Calculated properties

According to PBEsol, the point defect I_{Te} (3-fold site) in triclinic Sb4Se3Te3 (P-1) (on 1 of 9 sublattice sites) has a substitutional energy of 0.05 eV.

According to PBE, the point defect Bi_{Si} (site 4 of 5) in trigonal Ge7Si5 (P3m1) (on 1 of 15 sublattice sites) (remark: doubtful) has a net spin magnetic moment per cell of 0.335 μ_B and a largest single-site spin moment (m_max) of 0.013 μ_B.

At the PET-MAD-S 1.6 (machine-learned potential) level, tetragonal Mo4W (I4/m) shows a volume per atom of 15.9 Å³ per atom.

At the HSE06@PBE level, a nanosheet of rhombohedral CdSSeSn (R3m) (2-layer) (remark: doubtful) shows an IP of 5.74 eV.

At the PBEsol level, the (110) thortveitite-type cadmium pyrovanadate surface (16.3 Å thick film) shows an IP of 7.18 eV.

At the rev-vdW-DF2 level, the (010) surface of CoNiSi2 (Pmc21) (5.7 Å film) shows an electron work function of 4.60 eV.

At the PBE+D3(BJ) level, the point defect Te_{i}^{0} in trigonal zirconium ditelluride (P-3m1) (27-atom supercell) shows a displacement d_max of the most displaced host atom of 0.383 Å.

According to MACE-MPA-0 (machine-learned potential), PrSbTe (P4/nmm) has an enthalpy of formation of -1.20 eV/atom.

At the PBE+D3(BJ) level, a nanosheet of rhombohedral In2SSe (R3m) (1 monolayer) shows an enthalpy of formation of -0.46 eV/atom.

According to rev-vdW-DF2, a sheet of FeS (P4/nmm) (3 layers) (remark: doubtful) has a mean nearest-neighbour distance of 2.165 Å, a thickness between the outermost atoms of 12.49 Å and a mean interlayer distance of 5.013 Å.

According to EAM (force field), the (110) B2 nickel monoaluminide surface (12.1 Å thick film) has a surface formation energy of 1.07 J/m².

According to PET-OMAD-S (machine-learned potential), orthorhombic Ag2AlIn (Pmm2) has a volume per atom of 18.1 Å³ per atom.

According to r2SCAN, rhombohedral InMg11O20Zn8 (R-3m) has a calculated widest band gap in the vicinity of the Fermi level of 2.629 eV and a calculated occupied-unoccupied gap of 0.000 eV.

At the revPBE+D3(BJ) level, the (110) cubic Ag2CdLi surface (Fm-3m) (11.7 Å thick film) shows an electron work function of 3.84 eV.

According to MACE-MPA-0 (machine-learned potential), orthorhombic HfO9Sr3Ta2 (Cmmm) has an incompressibility of 168 GPa.

At the PET-MAD-S 1.6 (machine-learned potential) level, ZrMoN2 (P-6m2) shows an incompressibility of 217 GPa.

According to PBE+D3, the (11-20) surface of wurtzite AlP (P63mc) (5.8 Å film) has an EA of 4.37 eV.

At the LDA level, a nanosheet of 1T-CCl2Sc2 (2-layer) shows a calculated E_g^dir of 0.956 eV.

At the PBE level, the (100) surface of Pt2GeSi (Pmn21) (5.4 Å film) (remark: doubtful: it includes the strain energy of another functional's geometry) shows a surface formation energy of 1.40 J/m².

At the PBE level, the point defect V_{Nb}^{0} in hexagonal C2NbTa (P-6m2) (relative to the pure elements, supercell of 32 atoms) shows an E_form of 6.12 eV.

At the LDA level, the point defect B_{C} in rhombohedral CNTi2 (R-3m) (on 1 of 7 sublattice sites) shows an average DOS within approximately ±0.4 eV of the Fermi level of 0.300 states/eV per atom.

At the SevenNet-0 (machine-learned potential) level, Al5CuNi4 (C2/m) shows a VRH shear modulus G of 44.50 GPa, an isotropic Young's modulus in the Voigt–Reuss–Hill (VRH) scheme of 120.2 GPa, a maximum zone-centre vibrational frequency of the computational cell of 369.7 cm^-1, an alloy formation enthalpy from the C2/m parent compounds AlCu and AlNi of -40.97 meV per atom, an isotropic Poisson ratio (VRH) of 0.350 and a polycrystalline longitudinal elastic wave velocity v_l of 5.965 km/s.

According to PBEsol, the (11-20) hexagonal HfN2Zr surface (P-6m2) (9.4 Å thick film) has a surface formation energy of 2.82 J/m².

As measured, InN (P63mc) has an electron affinity of 5.7 eV. According to HSEsol, the (10-10) surface of wurtzite InN (P63mc) (12.2 Å film) has an EA of 4.94 eV.

At the LDA level, the (10-10) surface of NiAs-type VP (P63/mmc) (10.9 Å film) (remark: doubtful: it includes the strain energy of another functional's geometry) shows a surface formation energy of 2.04 J/m².

According to WC, a sheet of 2H-TaS2 (P63/mmc) (3 layers) has an average DOS within approximately ±0.2 eV of the Fermi level of 0.726 states/eV per atom.

According to rVV10, a nanosheet of triclinic F12MnSb2 (P-1) (1 monolayer) has an energy of cleavage of 0.26 J/m².

According to PBE, Ti substituting for Sc in ScNi2 (Fd-3m) (1 in 8) has a lattice parameter a of 6.888 Å, an average of the 16 shortest interatomic distances from the doping site of 2.858 Å and a relative variation of the volume per atom of -1.106 %.

At the vdW-DF-cx level, monoclinic S2TaTe2W (Cm) shows an average DOS within approximately ±0.2 eV of the Fermi level of 0.692 states/eV per atom.

According to PBEsol, the (001) ZrSi2-type hafnium digermanide surface (9.4 Å thick film) has an electron work function of 4.29 eV.

At the HSE06 level, Ni substituting for Al in CuPt-ordered GaAlAs2 (R3m) (1 in 7) (remark: doubtful) shows a net spin magnetic moment per cell of 3 μ_B.

At the PBE+D3(BJ) level, the point defect O_{i}^{0} in B3 magnesia (supercell of 32 atoms, under oxygen-rich conditions) (remark: doubtful: it includes the strain energy of another functional's geometry) shows an E_form of 1.53 eV.